AlN, (Zn(Al) + Hᵢ) complex
functional: r2SCAN
metastable (0/-1) CTL above the VBM: 4.57 eV
metastable (-1/-2) CTL above the VBM: 2.40 eV

FeF₃(100) surface (Pm3̄m), terminated by half a layer of F over FeF₂, from the bulk band edges
functional: r2SCAN+U
EA: 6.53 eV

CuAlSe₂(100) surface (P4₂/m), terminated by half a layer of Cu over Se, from the bulk band edges
functional: HSE06
EA: 3.06 eV

sapphire (Al₂O₃), (C(Al) + V(Al)) complex
functional: HSE06
remark: the host may rearrange around C_Al–v_Al(-7); C_Al–v_Al(-7) may not be converged; shallow levels aren't counted
lowest charge at which the defect is stable: -7 e